Calculated properties

## rhombohedral yttrium oxyfluoride (space group R$\bar{3}$m, #166), Cr dopant on an Y site
r²SCAN results
remark: this charge state isn't settled
Bader charge of the Cr atom (defect charge -3): 0.62 e